Simulation summary

HSE06 gives a complex of Si substituting for In and a missing P atom in zinc-blende indium monophosphide in F-43m, No. 216 (charge +1, spin 1/2, about Cs symmetry, nucleus: P with 4 In at 2.55 to 2.57 Å, 6.27 Å from the atom with the most spin) a net spin on the atom (in its Voronoi cell) of 0.018 electrons, a net s spin on the atom (in its PAW sphere) of 0.002 electrons and a net p spin on the atom (in its PAW sphere) of 0.009 electrons.